CdHg5Te6 in P3m1, +0.8% uniaxial strain along [0001]
functional: HSE12
calculated band gap: 0.30 eV